Computed values

Crystal & Symmetry & System & Method & Result \\
\hline
RuPt2Au & R-3m & (11-20) surface, 8.3 Å film & DFT (r2SCAN) & vacuum work function 5.1 eV \\
trigonal MgS$_2$Se$_2$Zn$_3$ & P3m1, No. 156 & Ga-for-Zn substitution (Ga$_\text{Zn}$) (site 4 of 6), sublattice concentration 1/18 & hybrid DFT (HSE06) & calculated maximum gap around the Fermi energy 2.045 eV; calculated energy separation between the highest filled and lowest empty states 0.000 eV \\